Simulation summary

crystal  space group  case  theory  remark  result
c-In<sub>2</sub>O<sub>3</sub>  -  complex formed by interstitial F and a Zr atom occupying an In lattice site, In site (6 × O, 2.13–2.23 Å), q = 0  r²SCAN  such values missed their lab check  initial-state O 1s ΔBE referenced to the defect-free host (1 atom, distance to defect center 2.0 Å, algebraic minimum over 2 nonequivalent sites at that distance) -0.54 eV; initial-state O 1s core-level binding energy shift relative to the pristine crystal for an atom 2.0 Å from the defect center (higher value of 2 inequivalent site types at that distance) -0.20 eV; initial-state ΔBE(O 1s) vs. defect-free crystal (single atom at r = 2.1 Å from defect center) 0.00 eV; initial-state ΔBE(O 1s) vs. defect-free crystal (single atom at r = 2.5 Å from defect center) 0.00 eV; initial-state ΔBE(O 1s) vs. defect-free crystal (single atom at r = 3.0 Å from defect center) 0.02 eV; initial-state O 1s ΔBE referenced to the defect-free host (1 atom, distance to defect center 3.2 Å, algebraic minimum over 2 nonequivalent sites at that distance) -0.06 eV
ordered Hf<sub>0.5</sub>Zr<sub>0.5</sub>O<sub>2</sub>  Pc  complex formed by a Ta atom occupying a Hf lattice site and a Sr atom occupying a Hf lattice site, ferroelectric orthorhombic phase with alternating (001) planes of Hf and Zr, q = -1  r²SCAN  such values missed their lab check  mean O 1s BE shift vs. defect-free bulk in the initial-state approximation (2 atoms 3.2 Å from the defect centre, lower-valued of 2 groups at this distance) -0.53 eV; initial-state O 1s core-level binding energy shift relative to the pristine crystal for an atom 3.2 Å from the defect center (higher value of 2 inequivalent site types at that distance) 0.06 eV; initial-state ΔBE(O 1s) vs. defect-free crystal (single atom at r = 3.7 Å from defect center) 0.32 eV; initial-state ΔBE(O 1s) vs. defect-free crystal (single atom at r = 3.8 Å from defect center) -0.08 eV; initial-state ΔBE(O 1s) vs. defect-free crystal (single atom at r = 3.9 Å from defect center) 0.05 eV; initial-state ΔBE(O 1s) vs. defect-free crystal (single atom at r = 4.0 Å from defect center) -0.57 eV
baddeleyite-type HfO<sub>2</sub>  -  complex formed by interstitial Li and an In atom occupying a Hf lattice site, in the q = 0 charge state  r²SCAN  such values missed their lab check  initial-state ΔBE(O 1s) vs. defect-free crystal (single atom at r = 3.0 Å from defect center) 0.04 eV; initial-state ΔBE(O 1s) vs. defect-free crystal (single atom at r = 3.2 Å from defect center) -0.10 eV; initial-state ΔBE(O 1s) vs. defect-free crystal (single atom at r = 3.6 Å from defect center) 0.00 eV; initial-state ΔBE(O 1s) vs. defect-free crystal (single atom at r = 5.4 Å from defect center) 0.15 eV; initial-state ΔBE(O 1s) vs. defect-free crystal (single atom at r = 5.7 Å from defect center) 0.11 eV
hexagonal La2O3  P-3m1  Sr on La's site next to a vacancy of O, charge +1, on the O site with 4 La at 2.37 to 2.45 Å  r²SCAN  such values missed their lab check  initial-state O 1s BE shift vs. the perfect crystal (avg. of 3 atoms, 2.2 Å from defect center) -0.05 eV; initial-state O 1s BE shift vs. the perfect crystal (avg. of 3 atoms, 3.5 Å from defect center) -0.05 eV; initial-state O 1s BE shift vs. the perfect crystal (avg. of 3 atoms, 3.9 Å from defect center) 0.21 eV; initial-state ΔBE(O 1s) vs. defect-free crystal (single atom at r = 4.8 Å from defect center) 0.08 eV; initial-state O 1s BE shift vs. the perfect crystal (avg. of 3 atoms, 5.7 Å from defect center) 0.23 eV
β-Ga<sub>2</sub>O<sub>3</sub>  C2/m  complex formed by an O interstitial and an In atom occupying a Ga lattice site, charge -2, O position with CN 3 and d(O–Ga) = 1.84–1.94 Å, plus Ga position with CN 6 and d(Ga–O) = 1.94–2.07 Å  r²SCAN  such values missed their lab check  initial-state O 1s ΔBE referenced to the defect-free host (1 atom, distance to defect center 1.3 Å, algebraic minimum over 2 nonequivalent sites at that distance) -2.16 eV; initial-state O 1s core-level binding energy shift relative to the pristine crystal for an atom 1.3 Å from the defect center (higher value of 2 inequivalent site types at that distance) -1.63 eV; initial-state ΔBE(O 1s) vs. defect-free crystal (single atom at r = 2.6 Å from defect center) -0.73 eV; initial-state O 1s ΔBE referenced to the defect-free host (1 atom, distance to defect center 2.7 Å, algebraic minimum over 2 nonequivalent sites at that distance) -1.22 eV; initial-state O 1s core-level binding energy shift relative to the pristine crystal for an atom 2.7 Å from the defect center (higher value of 2 inequivalent site types at that distance) -1.09 eV; initial-state ΔBE(O 1s) vs. defect-free crystal (single atom at r = 2.8 Å from defect center) -0.84 eV
ZrSiO4  I41/amd  vacancy of O next to interstitial H, charge -3  r²SCAN  such values missed their lab check  initial-state O 1s core-level binding energy shift relative to the pristine crystal for an atom 2.9 Å from the defect center (higher value of 2 inequivalent site types at that distance) -0.72 eV; initial-state ΔBE(O 1s) vs. defect-free crystal (single atom at r = 3.1 Å from defect center) -1.21 eV; initial-state O 1s ΔBE referenced to the defect-free host (1 atom, distance to defect center 3.3 Å, algebraic minimum over 2 nonequivalent sites at that distance) -0.98 eV; initial-state O 1s core-level binding energy shift relative to the pristine crystal for an atom 3.3 Å from the defect center (higher value of 2 inequivalent site types at that distance) -0.87 eV; initial-state ΔBE(O 1s) vs. defect-free crystal (single atom at r = 3.4 Å from defect center) -1.05 eV; initial-state O 1s ΔBE referenced to the defect-free host (1 atom, distance to defect center 4.3 Å, algebraic minimum over 2 nonequivalent sites at that distance) -1.59 eV
alpha-Al<sub>2</sub>O<sub>3</sub>  -  complex formed by a Zn atom occupying an Al lattice site and a C atom occupying an O lattice site, in the q = +1 charge state  r²SCAN  such values missed their lab check  initial-state ΔBE(O 1s) vs. defect-free crystal (single atom at r = 2.9 Å from defect center) 0.00 eV; initial-state ΔBE(O 1s) vs. defect-free crystal (single atom at r = 3.0 Å from defect center) 0.64 eV; initial-state O 1s ΔBE referenced to the defect-free host (1 atom, distance to defect center 3.2 Å, algebraic minimum over 2 nonequivalent sites at that distance) -0.10 eV; initial-state O 1s core-level binding energy shift relative to the pristine crystal for an atom 3.2 Å from the defect center (higher value of 2 inequivalent site types at that distance) 0.52 eV; initial-state ΔBE(O 1s) vs. defect-free crystal (single atom at r = 4.7 Å from defect center) 0.72 eV; initial-state ΔBE(O 1s) vs. defect-free crystal (single atom at r = 4.8 Å from defect center) 0.75 eV
HfSiO4  I41/amd  B on Si's site next to Y on Hf's site, charge 0  r²SCAN  such values missed their lab check  initial-state O 1s BE shift vs. the perfect crystal (avg. of 2 atoms, 3.0 Å from defect center) -0.46 eV; initial-state ΔBE(O 1s) vs. defect-free crystal (single atom at r = 3.9 Å from defect center) -0.37 eV; initial-state ΔBE(O 1s) vs. defect-free crystal (single atom at r = 4.1 Å from defect center) -0.33 eV; initial-state ΔBE(Si 2p) vs. defect-free crystal (single atom at r = 4.3 Å from defect center) -0.08 eV; initial-state ΔBE(O 1s) vs. defect-free crystal (single atom at r = 4.7 Å from defect center) 0.36 eV
monoclinic ZrO2  P21/c  Si on Zr's site next to Sr on Zr's site, charge -2  r²SCAN  such values missed their lab check  initial-state ΔBE(O 1s) vs. defect-free crystal (single atom at r = 4.5 Å from defect center) -0.53 eV
MgO  -  Li atom occupying a Mg lattice site, in the q = -1 charge state  r²SCAN  such values missed their lab check  initial-state O 1s BE shift vs. the perfect crystal (avg. of 6 atoms, 2.2 Å from defect center) -0.78 eV
rutile GeO<sub>2</sub>  P4<sub>2</sub>/mnm  complex formed by a vacancy on the O sublattice and a Sb atom occupying a Ge lattice site, in the q = +1 charge state  r²SCAN  such values missed their lab check  initial-state ΔBE(O 1s) vs. defect-free crystal (single atom at r = 4.4 Å from defect center) 0.67 eV
rhombohedral LaAlO<sub>3</sub>  -  Cu atom occupying an Al lattice site, in the q = +2 charge state  r²SCAN  such values missed their lab check; the ground state's spin is unsure  initial-state O 1s BE shift vs. the perfect crystal (avg. of 6 atoms, 1.9 Å from defect center) 1.26 eV; initial-state O 1s BE shift vs. the perfect crystal (avg. of 2 atoms, 4.3 Å from defect center) 0.38 eV
cubic Sc2O3  Ia-3  Mg on Sc's site next to a vacancy of O, charge +1, on the Sc site with 6 O at 2.08 to 2.16 Å  r²SCAN  such values missed their lab check  initial-state O 1s BE shift vs. the perfect crystal (avg. of 2 atoms, 2.0 Å from defect center) 0.14 eV; initial-state ΔBE(O 1s) vs. defect-free crystal (single atom at r = 2.4 Å from defect center) -0.08 eV; initial-state ΔBE(O 1s) vs. defect-free crystal (single atom at r = 2.6 Å from defect center) -0.15 eV; initial-state ΔBE(O 1s) vs. defect-free crystal (single atom at r = 3.0 Å from defect center) -0.13 eV; initial-state ΔBE(O 1s) vs. defect-free crystal (single atom at r = 3.1 Å from defect center) 0.41 eV; initial-state ΔBE(O 1s) vs. defect-free crystal (single atom at r = 3.2 Å from defect center) 0.58 eV